Calculations on a (110) slab of ordered Hf0.5Ti1.5Cu (P4mm) (6.3 Å thick) with r²SCAN yield a surface energy γ of 2.13 J/m2.